{"compound": "(N2)_i in a-InZnO (In:Zn = 5:1)", "method": "HSE", "remark": "a learned potential made the glass; not checked against measurements; a lower hop is often missed; one hop doesn't show how mobile it is", "standard deviation across sites next to voids of the minimum single-jump diffusion barrier of N2 (q = 0) [eV]": 0.84}